DFT results

| compound | case | theory | remark | result |
|---|---|---|---|---|
| (100)-oriented silicon with 10.2 × 10¹⁴ chlorine atoms/cm² added to its bare p(2×2) asymmetric-dimer surface | one impact of a neutral 25 eV Kr atom, incident along the surface normal, on a trajectory passing 1.55 Å from the Cl atom 0.7 Å below the top and 1.81 Å from the Cl atom 1.9 Å below the top, substrate at 0 K, at the moment of maximum force on the projectile | r2SCAN molecular dynamics | one trajectory, not a mean | total force on the impinging particle 12.5 eV/Å; separation between the projectile and its nearest Cl neighbour 2.12 angstrom; projectile depth below the topmost host atom (negative if above) -0.38 angstrom; projectile kinetic energy E_k 18.72 eV |
| surface reaction CH3CH(CH3)OH* → CH3C(CH3)OH* + H* on the (111) face of iridium at an initial methylcyclopentadienyl (MeCp) coverage of 1.9 nm⁻² | lateral cell area: 1.61 nm² | optB88-vdW//rev-vdW-DF2 | the same calculation in rev-vdW-DF2 missed its lab check on clean surfaces' barriers | activation barrier relative to the adsorbed reactant 0.79 eV |
| bixbyite Y2O3 | Ti_Y defect, on Y bonded to 6 O at 2.28 Å on average, magnetization 1 μB per cell at charge 0 and 2 μB per cell at charge -1 | DFT-r2SCAN | the host also self-traps holes; such values missed their lab check | PL band width W(0 K) for hole capture by the -1 state 0.60 eV |
| a 6-atom Mn cluster on bare ZrN(100) | lowest form found, unreacted with the surface | DFT-PBEsol | the same calculation in r2SCAN+rVV10 missed its lab check | energy gain per atom on clustering of isolated adatoms (positive if clustering is favourable) 1.04 eV; E_(N−1) + E_1 − E_N (adsorbed clusters and isolated adatom) 1.21 eV; per-atom atomisation energy of the adsorbed cluster into gas-phase atoms, leaving the clean slab 3.34 eV; fragmentation energy into adsorbed clusters of 4 and 2 atoms 1.93 eV; fragmentation energy into adsorbed clusters of 3 and 3 atoms 2.65 eV |
| a-In-Ga-O (cation ratio In:Ga = 1:5) | O atom (bonded to 2 In and 2 Ga; 2.64 Å from the defect) at interstitial H (charge +1; as a hydroxyl; nearest metals Ga at 2.3 Å, Ga at 2.5 Å, Ga at 2.5 Å, Ga at 2.7 Å and Ga at 3.2 Å) | DFT-r2SCAN | not checked against measurements; a learned potential made the glass; without the cell's charged background, about 0.2 eV higher per unit of positive charge; with the core hole its sign may differ | initial-state O 1s binding energy relative to the average for oxygen in the defect-free film 0.13 eV; initial-state O 1s core-level binding energy shift relative to the same atom in the defect-free structure -0.07 eV |
| TS of the gas-phase protonolysis AlH(CH3)2 + (CH3)3CNH2 → AlH((CH3)3CNH)(CH3) + CH4 | singlet pathway | ωB97X-D3(BJ) | - | imaginary frequency ν‡ (absolute value) 1534 cm-1; length of the extra aluminum-hydrogen bond connecting the two reaction partners 1.80 angstrom; Mayer bond order of the additional Al–H bond between the two reactants 0.18; Hirshfeld partial charge summed over the first reactant's atoms -0.05 e |
| orthorhombic Hf0.5Zr0.5O2 between W(001) electrodes with 6.0 more O per nm² | O atom (bonded to 1 W at 2.00 Å and 2 Zr at 2.09 to 2.12 Å; 3.4 Å from the defect's centre; 2.1 Å into the orthorhombic Hf0.5Zr0.5O2 from the electrode's outer plane that the polarization points towards) at C on O's site (in the electrode's outer plane that the polarization points towards) in a stack | PBEsol ΔSCF on r2SCAN geometries | atoms' shifts narrowly missed their lab check; one small model of the interface; the stack has a lower, rebuilt form; atoms move off their sites; the oxide's binding energies are probably too high | O 1s BE (vs. E_F, calibrated to one measured line) 530.87 eV |
| N on O's site near the interface of amorphous Al2O3 on amorphous InGa3Zn2O8 | 1.2 Å into the amorphous Al2O3 from interface 1, at a site bonded to 2 Al + 1 Ga | DFT-HSE06 | one site in one model; this method missed its lab check; includes rebonding | vertical defect level above the valence band edge of amorphous InGa3Zn2O8, charge state 0 to -1 3.30 eV; E_rel (q: 0 → -1, after the vertical transition) 1.31 eV; vertical defect level above the valence band edge of amorphous InGa3Zn2O8, charge state -1 to 0 0.67 eV; E_rel (q: -1 → 0, after the vertical transition) 1.33 eV; configuration coordinate displacement ΔQ for the 0/-1 transition 5.2 amu^½ Å |